RuC (Immm, #71) (using the RuB cell parameters) was studied in DFT (PBEsol), where its mean density of states in a window of roughly ±0.2 eV centred on E_F equals 0.830 states/eV per atom and its mean Fermi velocity ⟨v_F⟩ equals 3.442 10⁵ m/s.